Relaxed structures from a DFT study of interstitial Ga near the interface of amorphous HfO2 on amorphous InGaZn4O7

They can include metastable forms and reference structures, such as a clean host or a free molecule. Learned potentials proposed many of the starting structures, and made any amorphous part.

A periodic cell (Ga12Hf40In11O157Zn44, charge +3), relaxed in r2SCAN:
264
Lattice="11 0 0 0 11 0 0 0 26.5684" pbc="T T T"
O 4.371 8.558 0.076
O 2.919 6.375 0.637
O 10.908 7.096 0.59
In 1.467 2.538 0.868
O 9.68 9.489 0.919
O 6.71 8.96 0.972
O 1.869 9.972 1.141
Zn 0.068 10.811 1.142
Zn 7.314 7.119 1.173
O 6.153 5.562 1.345
Zn 2.851 8.333 1.413
Zn 5.874 1.79 1.516
O 1.152 4.474 1.455
In 7.939 10.494 1.642
O 5.17 10.969 1.553
Zn 4.393 5.981 1.994
Zn 3.298 0.044 2.087
O 10.833 1.573 2.053
Zn 10.136 7.899 2.224
O 7.77 1.436 2.337
O 2.607 1.835 2.463
O 5.376 3.269 2.619
Zn 5.489 9.127 2.593
O 8.883 4.126 2.68
Zn 6.915 4.377 2.724
Ga 9.267 2.363 2.806
O 8.391 7.257 2.821
O 4.159 7.788 2.841
Zn 1.425 5.168 3.198
O 3.401 5.406 3.605
O 7.012 9.944 3.617
Zn 0.957 1.839 3.734
O 0.089 6.511 3.656
In 3.704 3.205 3.759
O 10.257 9.183 3.907
O 3.953 10.555 3.952
In 9.032 5.704 4.139
Zn 5.746 0.246 4.378
O 1.69 3.521 4.425
O 9.937 1.875 4.534
Zn 8.194 8.704 4.506
O 7.091 4.87 4.641
Ga 3.564 7.023 4.617
O 2.163 8.359 4.551
Zn 10.133 10.942 4.725
Ga 0.384 7.956 4.777
O 5.002 2.048 5.035
O 1.264 0.296 5.087
Ga 2.728 10.026 5.157
Zn 6.348 3.35 5.468
O 8.268 7.192 5.69
O 5.042 7.385 5.659
Zn 1.046 4.686 5.911
O 10.055 4.956 5.867
Zn 9.556 3.069 6.117
Zn 6.513 6.145 6.083
O 8.883 10.369 6.095
O 2.389 6.101 6.238
O 6 10.837 6.377
Ga 1.18 1.343 6.642
O 0.093 7.932 6.584
O 7.761 2.411 6.729
Zn 5.371 8.971 6.708
Zn 4.676 1.292 6.775
Ga 7.684 0.495 6.916
O 0.463 2.989 6.926
O 5.357 4.509 6.872
O 3.295 9.482 6.865
In 9.474 6.558 7.322
O 2.854 1.123 7.395
Zn 10.191 9.562 7.355
Zn 3.712 5.294 7.453
Zn 1.997 7.667 7.535
O 0.112 0.282 7.715
O 7.656 5.5 7.974
O 6.364 8.324 8.315
In 6.608 3.642 8.393
O 5.252 2.017 8.499
Ga 2.683 10.453 8.451
O 7.73 0.261 8.734
Zn 0.655 3.872 8.71
O 10.706 5.56 8.726
O 9.407 8.382 8.748
O 3.504 6.893 8.831
O 2.619 4.143 8.858
O 1.493 9.075 8.851
Zn 3.338 2.36 9.178
Ga 0.273 0.912 9.447
Zn 4.654 8.354 9.395
Zn 5.811 0.532 9.578
In 6.753 6.445 9.581
O 4.246 10.256 9.551
O 2.08 0.781 9.831
O 10.708 2.583 9.832
In 7.715 9.329 9.775
O 5.366 4.888 10.022
In 10.938 8.921 10.273
Zn 8.32 1.371 10.393
O 7.401 3.12 10.402
In 3.318 5.488 10.409
Ga 10.28 5.89 10.45
O 10.145 10.875 10.413
O 6.078 7.993 10.825
O 8.436 6.108 10.886
O 4.093 2.128 11.024
O 0.524 7.098 11.085
O 6.962 10.995 11.092
Zn 5.612 3.363 11.342
In 3.42 0.01 11.469
O 8.939 8.854 11.494
Zn 8.424 4.26 11.652
O 10.426 4.545 11.734
Zn 10.788 2.624 11.781
O 1.677 9.783 11.841
O 2.294 4.607 12.055
O 3.756 6.868 12.105
Zn 2.114 7.931 12.055
Zn 9.329 10.624 12.219
O 9.107 1.619 12.304
Zn 2.782 2.683 12.372
Zn 8.31 7.362 12.524
Ga 5.208 7.962 12.515
O 4.756 9.751 12.546
Zn 6.405 10.801 12.928
O 1.027 1.79 13.043
Zn 0.599 5.521 12.995
O 5.209 4.03 13.16
O 3.785 0.975 13.434
O 6.549 7.055 13.444
Zn 1.033 10.806 13.409
Zn 3.546 5.171 13.547
O 8.218 4.13 13.604
O 1.398 7.218 13.715
O 6.575 1.613 13.804
Ga 8.292 2.291 13.862
O 9.546 6.694 13.903
O 10.224 10.026 13.852
Zn 6.512 5.109 14.027
O 3.013 3.251 14.331
Zn 10.739 8.164 14.278
O 7.189 9.625 14.314
O 10.989 4.346 14.605
Zn 4.112 10.335 14.557
Hf 4.854 2.301 14.654
O 4.536 8.337 14.722
Hf 1.176 2.8 14.909
O 2.119 9.982 14.853
O 9.281 1.507 15.203
Hf 9.31 5.276 15.342
Hf 2.621 7.782 15.302
O 3.191 5.876 15.374
Hf 8.764 10.381 15.374
Hf 6.544 7.893 15.511
O 7.319 5.94 15.661
O 4.769 0.751 16.024
O 5.208 3.823 16.042
O 0.688 8.023 16.109
O 8.512 8.393 16.148
O 0.867 1.336 16.182
O 8.257 3.752 16.27
O 10.329 10.055 16.588
O 7.601 0.417 16.692
O 1.962 3.637 16.667
Hf 1.344 10.307 16.732
O 5.334 6.533 17.005
O 5.917 9.107 17.026
Hf 3.587 4.836 17.117
O 9.878 6.051 17.149
O 2.96 8.823 17.058
Hf 8.813 2.065 17.277
Hf 6.693 4.707 17.42
Hf 10.128 8.079 17.419
Hf 5.801 0.1 17.656
O 10.318 3.43 17.96
Hf 1.107 2.507 18.122
O 2.045 0.645 18.197
Hf 4.481 7.968 18.153
O 7.362 2.892 18.413
O 3.014 6.316 18.404
O 10.18 0.846 18.502
O 5.008 4.326 18.551
O 0.608 9.349 18.59
O 7.741 5.858 18.823
O 4.668 9.9 18.939
O 2.495 3.768 19.048
O 8.822 8.601 18.98
O 7.319 0.374 19.15
O 4.97 1.498 19.162
Hf 9.668 5.1 19.211
O 0.288 6.822 19.414
Ga 0.833 0.113 19.499
Hf 8.997 10.578 19.718
O 5.607 7.434 19.833
Hf 4.238 3.182 20.071
Hf 1.908 5.552 20.092
O 0.245 4.373 20.34
Hf 7.654 7.536 20.284
O 0.851 1.77 20.391
O 8.822 3.643 20.417
Hf 0.985 8.49 20.422
Hf 7.271 2.097 20.517
O 2.284 10.317 20.604
Hf 4.356 10.972 20.562
O 2.689 7.503 20.796
O 10.791 10.203 20.911
O 9.038 1.18 20.975
O 9.084 6.347 20.989
O 5.898 3.513 21.116
O 3.431 1.636 21.341
O 3.425 4.813 21.287
O 8.269 9.506 21.34
O 6.135 0.523 21.44
Hf 10.329 2.771 21.461
Hf 4.681 7.378 21.705
O 4.689 9.445 21.878
Hf 1.742 0.706 22.147
O 6.706 7.944 22.166
O 10.975 8.014 22.163
O 1.25 5.837 22.343
O 5.683 5.875 22.61
O 7.561 2.469 22.717
Hf 6.568 10.009 22.703
O 1.459 2.97 22.788
Hf 10.008 6.076 22.79
O 10.843 1.019 22.928
Hf 9.918 9.879 22.892
O 10.171 4.033 23.036
Hf 6.376 4.063 23.099
Hf 2.669 4.454 23.161
O 1.681 9.743 23.153
O 3.619 7.404 23.435
Hf 1.6 7.667 23.503
O 8.145 5.438 23.581
O 8.26 10.795 23.601
O 4.458 3.458 23.658
O 8.94 8.057 23.707
O 2.333 0.971 24.04
Hf 7.052 7.096 24.152
O 5.669 0.605 24.28
O 6.115 8.923 24.506
Hf 7.655 1.448 24.648
Hf 0.432 2.34 24.579
O 10.967 6.72 24.587
O 2.385 5.68 24.763
O 10.717 9.7 24.792
Zn 9.062 4.053 24.869
Hf 4.054 1.875 24.967
O 9.481 2.05 25.051
O 7.103 3.495 25.053
O 5.592 6.033 25.238
Hf 1.849 10.343 25.283
O 2.055 8.298 25.373
O 2.312 3.014 25.521
Hf 3.892 7.054 25.495
O 10.914 4.1 25.638
Hf 9.833 8.116 25.724
O 3.68 0.03 25.89
O 8.125 7.111 25.948
O 0.758 0.909 26.128
Hf 5.561 10.149 26.12
O 7.276 0.353 26.335
Zn 5.907 4.372 26.372
Hf 1.033 5.635 26.374
O 5.014 2.625 26.496

A periodic cell (Ga12Hf40In11O157Zn44, net moment 1 μB), relaxed in r2SCAN:
264
Lattice="11 0 0 0 11 0 0 0 26.5684" pbc="T T T"
O 4.389 8.528 0.034
O 2.93 6.335 0.6
O 10.894 7.066 0.557
In 1.497 2.525 0.9
O 9.707 9.465 0.854
O 6.712 8.986 0.997
O 1.899 9.946 1.07
Zn 7.315 7.142 1.188
Zn 0.08 10.797 1.216
O 6.163 5.582 1.301
O 1.132 4.473 1.425
Zn 2.901 8.322 1.434
O 5.149 10.981 1.521
Zn 5.835 1.805 1.559
In 7.992 10.504 1.677
O 10.828 1.597 2.024
Zn 4.406 5.929 2.012
Zn 3.297 0.03 2.13
Zn 10.144 7.886 2.224
O 7.724 1.48 2.303
O 2.618 1.813 2.489
O 5.286 3.357 2.527
O 8.866 4.149 2.643
Zn 6.897 4.366 2.711
Zn 5.504 9.128 2.667
Ga 9.246 2.381 2.792
O 8.391 7.269 2.804
O 4.186 7.763 2.81
Zn 1.398 5.164 3.186
O 3.376 5.41 3.593
O 0.081 6.528 3.622
O 7.026 9.963 3.623
Zn 0.932 1.841 3.745
In 3.696 3.217 3.804
O 10.271 9.185 3.873
O 3.998 10.512 3.946
In 9.018 5.713 4.133
Zn 5.779 0.276 4.395
O 1.649 3.542 4.392
O 9.918 1.891 4.513
O 2.177 8.363 4.504
O 7.068 4.888 4.609
Ga 3.549 6.999 4.641
Zn 8.22 8.746 4.554
Zn 10.126 10.951 4.69
Ga 0.398 7.964 4.758
O 5.041 2.063 5.013
O 1.276 0.291 5.073
Ga 2.741 10.021 5.153
Zn 6.392 3.362 5.498
O 5.063 7.401 5.611
O 8.272 7.197 5.682
Zn 1.049 4.703 5.898
O 10.059 4.973 5.856
Zn 9.575 3.078 6.12
Zn 6.517 6.154 6.09
O 8.892 10.344 6.074
O 2.416 6.11 6.211
O 6.008 10.843 6.376
Ga 1.196 1.35 6.628
O 0.119 7.937 6.568
O 7.783 2.407 6.725
Zn 5.376 8.971 6.695
Zn 4.697 1.318 6.772
Ga 7.703 0.489 6.906
O 0.483 3.004 6.909
O 5.376 4.519 6.877
O 3.301 9.469 6.858
In 9.488 6.572 7.322
O 2.87 1.115 7.376
Zn 10.226 9.569 7.353
Zn 3.714 5.279 7.461
Zn 2.004 7.675 7.54
O 0.094 0.314 7.692
O 7.687 5.498 7.959
O 6.373 8.32 8.293
In 6.643 3.633 8.401
Ga 2.699 10.464 8.445
O 5.252 2.025 8.506
O 7.733 0.26 8.726
Zn 0.664 3.893 8.693
O 10.752 5.602 8.727
O 3.493 6.903 8.809
O 9.44 8.4 8.752
O 1.487 9.108 8.838
O 2.627 4.144 8.859
Zn 3.352 2.367 9.189
Ga 0.271 0.941 9.423
Zn 4.661 8.357 9.361
Zn 5.813 0.53 9.582
In 6.757 6.442 9.562
O 4.243 10.257 9.568
O 2.076 0.799 9.819
O 10.666 2.609 9.784
In 7.733 9.331 9.763
O 5.367 4.9 10.06
In 10.965 8.957 10.29
Zn 8.339 1.37 10.379
O 7.412 3.115 10.429
In 3.316 5.515 10.411
Ga 10.306 5.93 10.448
O 10.142 10.915 10.409
O 6.077 8.013 10.805
O 8.453 6.136 10.883
O 4.107 2.111 11.048
O 6.976 0.004 11.096
O 0.537 7.13 11.121
Zn 5.611 3.364 11.347
In 3.401 0 11.481
O 8.965 8.881 11.512
Zn 8.436 4.279 11.628
Zn 10.771 2.646 11.723
O 10.429 4.572 11.728
O 1.65 9.81 11.907
O 2.304 4.622 12.082
Zn 2.109 7.949 12.117
O 3.757 6.864 12.18
Zn 9.376 10.645 12.229
O 9.121 1.622 12.337
Zn 2.763 2.707 12.326
Zn 8.343 7.372 12.507
Ga 5.227 7.957 12.472
O 4.764 9.743 12.606
O 1.048 1.874 12.93
Zn 6.433 10.802 12.918
Zn 0.639 5.452 13.003
O 5.219 3.999 13.223
O 6.579 7.082 13.425
O 3.775 0.967 13.474
Zn 1.071 10.893 13.533
O 8.24 4.148 13.61
Zn 3.561 5.165 13.565
O 1.397 7.138 13.762
O 6.596 1.6 13.864
Ga 8.303 2.306 13.869
Zn 6.541 5.148 13.948
O 10.225 10.018 13.894
O 9.517 6.704 13.958
Zn 10.763 8.153 14.213
O 2.998 3.254 14.379
O 7.168 9.642 14.354
Zn 4.132 10.274 14.536
Hf 4.835 2.265 14.648
O 10.962 4.303 14.631
O 4.557 8.238 14.8
O 2.223 9.737 14.778
Hf 1.181 2.733 14.892
O 9.294 1.552 15.252
Hf 9.298 5.246 15.328
Hf 2.632 7.712 15.337
Hf 8.765 10.409 15.366
O 1.043 0.883 15.489
O 3.139 5.774 15.456
Hf 6.534 7.891 15.497
O 7.296 5.947 15.644
O 4.755 0.707 16.04
O 5.122 3.753 16.135
O 0.662 8.084 16.113
O 8.504 8.431 16.154
O 8.143 3.76 16.26
Hf 1.335 10.243 16.61
O 7.567 0.44 16.683
O 10.277 10.12 16.672
O 1.829 3.416 16.762
O 5.37 6.533 17.037
Hf 3.492 4.671 17.131
O 2.945 8.782 17.104
O 5.923 9.099 17.053
O 9.848 6.089 17.153
Hf 8.721 2.096 17.281
Hf 6.626 4.745 17.398
Hf 10.082 8.119 17.392
Hf 5.787 0.083 17.644
O 10.205 3.538 17.855
O 1.776 0.811 17.992
Hf 4.483 7.947 18.148
O 2.997 6.261 18.39
O 10.131 1.016 18.542
Hf 0.911 2.696 18.457
O 7.306 2.927 18.454
O 4.98 4.357 18.594
O 0.579 9.351 18.6
O 7.725 5.87 18.828
O 8.813 8.62 18.988
O 4.663 9.891 18.951
O 7.34 0.397 19.149
O 2.555 3.781 19.064
O 4.942 1.491 19.157
Hf 9.635 5.155 19.173
Ga 0.874 0.096 19.418
O 0.29 6.793 19.466
Hf 9.022 10.604 19.7
O 5.615 7.448 19.838
Hf 4.27 3.185 20.089
O 0.32 4.21 20.109
Hf 1.944 5.568 20.072
Hf 7.647 7.562 20.291
O 0.861 1.715 20.433
O 8.864 3.636 20.398
Hf 0.995 8.496 20.418
Hf 7.298 2.121 20.521
O 2.305 10.332 20.51
Hf 4.379 10.981 20.563
O 2.716 7.512 20.762
O 10.82 10.223 20.903
O 9.04 1.165 21.02
O 9.082 6.355 20.969
O 5.918 3.517 21.132
O 3.424 4.802 21.298
O 8.278 9.528 21.323
O 6.153 0.545 21.431
O 3.426 1.619 21.365
Hf 10.319 2.749 21.496
Hf 4.694 7.398 21.705
O 4.69 9.468 21.893
Hf 1.74 0.646 22.141
O 10.971 8.025 22.144
O 6.709 7.978 22.169
O 1.229 5.824 22.28
O 5.715 5.881 22.545
O 7.589 2.512 22.716
Hf 6.568 10.047 22.721
O 1.409 2.951 22.782
Hf 9.976 6.131 22.794
O 10.846 0.982 22.935
O 10.139 4.102 22.948
Hf 9.913 9.892 22.868
Hf 6.379 4.086 23.119
Hf 2.636 4.431 23.146
O 1.748 9.704 23.082
O 3.621 7.378 23.418
Hf 1.601 7.658 23.487
O 4.446 3.463 23.638
O 8.136 5.457 23.588
O 8.272 10.809 23.599
O 8.94 8.056 23.681
O 2.307 0.943 24.039
O 5.7 0.616 24.225
Hf 7.05 7.119 24.157
O 6.134 8.942 24.503
Hf 0.468 2.27 24.61
O 10.971 6.72 24.561
Hf 7.655 1.452 24.674
O 2.37 5.665 24.721
O 10.765 9.661 24.729
Zn 9.096 4.046 24.826
Hf 4.064 1.858 24.937
O 9.5 2.046 25.017
O 7.134 3.503 25.056
O 5.595 5.993 25.173
Hf 1.88 10.31 25.328
O 2.062 8.263 25.353
O 2.337 2.985 25.519
Hf 3.895 7.017 25.487
O 10.948 4.086 25.56
Hf 9.84 8.125 25.723
O 3.716 0.002 25.83
O 8.113 7.149 25.935
O 0.767 0.868 26.13
Hf 5.589 10.136 26.163
O 7.319 0.322 26.312
O 5.061 2.58 26.437
Zn 5.935 4.349 26.392
Hf 1.037 5.621 26.36

A periodic cell (Ga12Hf40In11O157Zn44, net moment 1 μB), relaxed in r2SCAN:
264
Lattice="11 0 0 0 11 0 0 0 26.5684" pbc="T T T"
O 4.379 8.539 0.051
O 2.922 6.349 0.618
O 10.891 7.068 0.57
In 1.486 2.527 0.882
O 9.694 9.464 0.874
O 6.708 8.977 0.987
O 1.88 9.951 1.088
Zn 7.306 7.134 1.186
Zn 0.069 10.802 1.194
O 6.153 5.575 1.308
O 1.142 4.471 1.432
Zn 2.878 8.324 1.438
O 5.15 10.976 1.526
Zn 5.835 1.8 1.556
In 7.974 10.499 1.667
O 10.822 1.592 2.024
Zn 4.396 5.933 2.013
Zn 3.29 0.03 2.116
Zn 10.137 7.889 2.227
O 7.726 1.469 2.304
O 2.609 1.816 2.476
O 5.298 3.338 2.549
O 8.865 4.143 2.638
Zn 5.495 9.126 2.646
Zn 6.896 4.364 2.708
Ga 9.244 2.375 2.787
O 8.383 7.263 2.807
O 4.176 7.764 2.817
Zn 1.397 5.157 3.194
O 3.374 5.402 3.597
O 0.075 6.518 3.627
O 7.018 9.954 3.619
Zn 0.931 1.832 3.736
In 3.689 3.206 3.799
O 10.262 9.175 3.88
O 3.983 10.515 3.943
In 9.019 5.703 4.128
Zn 5.768 0.263 4.39
O 1.647 3.529 4.4
O 9.911 1.883 4.511
O 2.167 8.355 4.507
Zn 8.209 8.726 4.534
O 7.072 4.877 4.611
Ga 3.547 6.998 4.633
Zn 10.118 10.944 4.687
Ga 0.39 7.954 4.761
O 5.031 2.048 5.016
O 1.264 0.283 5.073
Ga 2.731 10.015 5.148
Zn 6.381 3.35 5.484
O 5.055 7.386 5.619
O 8.268 7.188 5.679
Zn 1.043 4.687 5.903
O 10.054 4.961 5.855
Zn 9.565 3.067 6.113
Zn 6.514 6.142 6.083
O 8.887 10.341 6.074
O 2.404 6.1 6.212
O 6.001 10.831 6.379
Ga 1.186 1.336 6.63
O 0.112 7.926 6.571
O 7.773 2.399 6.725
Zn 5.371 8.961 6.69
Zn 4.689 1.305 6.772
Ga 7.696 0.482 6.901
O 0.467 2.986 6.916
O 5.37 4.505 6.869
O 3.292 9.455 6.854
In 9.482 6.555 7.315
Zn 10.214 9.559 7.342
O 2.862 1.101 7.375
Zn 3.711 5.271 7.447
Zn 2.004 7.663 7.533
O 0.099 0.292 7.706
O 7.681 5.486 7.955
O 6.368 8.304 8.289
In 6.634 3.623 8.391
Ga 2.698 10.446 8.442
O 5.249 2.011 8.508
O 7.741 0.251 8.724
Zn 0.659 3.867 8.699
O 10.727 5.567 8.726
O 9.428 8.384 8.741
O 2.622 4.127 8.844
O 3.492 6.885 8.809
O 1.494 9.081 8.849
Zn 3.347 2.353 9.182
Ga 0.281 0.915 9.437
Zn 4.656 8.34 9.356
O 4.259 10.246 9.549
Zn 5.832 0.516 9.569
In 6.753 6.426 9.558
O 2.088 0.782 9.821
O 10.701 2.585 9.831
In 7.723 9.314 9.752
O 5.364 4.882 10.041
In 10.942 8.921 10.272
Zn 8.349 1.378 10.364
O 7.41 3.111 10.421
In 3.312 5.479 10.399
Ga 10.286 5.886 10.447
O 10.159 10.889 10.426
O 6.082 8.001 10.803
O 8.438 6.11 10.889
O 4.087 2.125 11.051
O 0.522 7.092 11.115
O 6.997 10.999 11.102
Zn 5.611 3.359 11.34
In 3.438 0.007 11.461
O 8.95 8.857 11.498
Zn 8.426 4.258 11.649
Zn 10.795 2.626 11.774
O 10.421 4.548 11.75
O 1.697 9.783 11.857
Zn 2.133 7.92 12.033
O 2.283 4.61 12.086
O 3.773 6.847 12.168
Zn 9.3 10.635 12.206
O 9.12 1.633 12.326
Zn 2.769 2.69 12.373
Zn 8.317 7.359 12.502
Ga 5.226 7.965 12.464
O 4.768 9.752 12.587
Zn 6.418 10.815 12.924
Zn 0.636 5.523 12.971
O 1.021 1.799 13.073
O 5.227 4.014 13.201
Zn 1.031 10.81 13.392
O 3.805 0.987 13.474
Zn 3.569 5.185 13.547
O 6.55 7.087 13.452
O 8.236 4.153 13.636
O 1.397 7.244 13.722
O 6.594 1.609 13.855
Ga 8.301 2.307 13.861
O 9.519 6.728 13.936
O 10.213 10.049 13.861
Zn 6.527 5.145 13.994
Zn 10.741 8.185 14.241
O 3.014 3.265 14.358
O 7.171 9.642 14.354
O 10.995 4.373 14.631
Zn 4.121 10.339 14.56
Hf 4.858 2.309 14.662
O 4.533 8.36 14.809
Hf 1.175 2.82 14.911
O 2.118 10.007 14.871
O 9.275 1.535 15.232
Hf 9.303 5.289 15.333
Hf 2.614 7.794 15.302
O 3.177 5.892 15.406
Hf 8.763 10.402 15.374
Hf 6.539 7.915 15.508
O 7.304 5.959 15.673
O 4.778 0.768 16.063
O 5.185 3.824 16.091
O 0.68 8.047 16.115
O 0.864 1.364 16.203
O 8.509 8.416 16.162
O 8.245 3.779 16.301
O 10.322 10.08 16.598
O 7.608 0.421 16.719
O 1.946 3.66 16.687
Hf 1.337 10.316 16.731
O 5.324 6.522 17.037
Hf 3.58 4.844 17.13
O 2.937 8.827 17.087
O 5.93 9.105 17.063
O 9.87 6.064 17.161
Hf 8.805 2.083 17.281
Hf 6.675 4.721 17.421
Hf 10.117 8.094 17.409
Hf 5.803 0.101 17.668
O 10.311 3.44 17.967
Hf 1.098 2.511 18.122
O 2.043 0.648 18.203
Hf 4.47 7.975 18.154
O 7.343 2.885 18.424
O 3.01 6.318 18.439
O 10.175 0.859 18.512
O 5.001 4.342 18.587
O 0.588 9.355 18.599
O 7.732 5.864 18.834
O 4.652 9.906 18.949
O 8.818 8.604 18.985
O 2.489 3.761 19.064
O 7.31 0.366 19.175
O 4.964 1.5 19.176
Hf 9.663 5.112 19.208
O 0.29 6.819 19.43
Ga 0.828 0.114 19.499
Hf 8.995 10.581 19.719
O 5.601 7.453 19.836
Hf 4.234 3.185 20.08
Hf 1.903 5.546 20.111
O 0.238 4.368 20.336
Hf 7.646 7.544 20.288
O 0.847 1.765 20.397
O 8.819 3.644 20.409
Hf 0.984 8.492 20.426
Hf 7.267 2.102 20.521
O 2.28 10.313 20.597
Hf 4.352 10.978 20.571
O 2.683 7.502 20.821
O 10.79 10.205 20.919
O 9.034 1.181 20.979
O 9.077 6.354 20.986
O 5.893 3.509 21.125
O 3.412 4.793 21.304
O 8.264 9.508 21.337
O 6.129 0.532 21.446
O 3.418 1.629 21.358
Hf 10.324 2.772 21.462
Hf 4.68 7.384 21.708
O 4.684 9.454 21.887
Hf 1.728 0.684 22.153
O 6.699 7.955 22.171
O 10.973 8.007 22.154
O 1.248 5.823 22.336
O 5.692 5.868 22.56
O 7.563 2.484 22.714
Hf 6.562 10.023 22.717
O 1.428 2.951 22.785
Hf 9.999 6.085 22.791
O 10.833 1.001 22.93
Hf 9.915 9.873 22.894
O 10.147 4.051 23.01
Hf 6.376 4.071 23.108
O 1.695 9.722 23.138
Hf 2.65 4.424 23.174
O 3.631 7.4 23.439
Hf 1.607 7.656 23.495
O 4.456 3.452 23.647
O 8.138 5.446 23.579
O 8.264 10.805 23.591
O 8.936 8.058 23.696
O 2.315 0.953 24.041
O 5.683 0.605 24.249
Hf 7.05 7.105 24.156
O 6.131 8.931 24.507
Hf 0.439 2.302 24.594
O 10.964 6.716 24.569
Hf 7.65 1.444 24.664
O 2.379 5.673 24.743
O 10.727 9.68 24.771
Hf 4.058 1.854 24.947
Zn 9.074 4.046 24.857
O 9.483 2.043 25.043
O 7.118 3.497 25.053
O 5.59 6.002 25.19
Hf 1.858 10.318 25.313
O 2.051 8.269 25.367
O 2.325 3.007 25.497
Hf 3.894 7.029 25.5
O 10.928 4.091 25.597
Hf 9.83 8.115 25.73
O 3.696 0.005 25.849
O 8.111 7.125 25.94
O 0.76 0.889 26.122
Hf 5.576 10.139 26.151
O 7.307 0.321 26.313
Zn 5.919 4.35 26.387
Hf 1.035 5.626 26.369
O 5.038 2.588 26.456
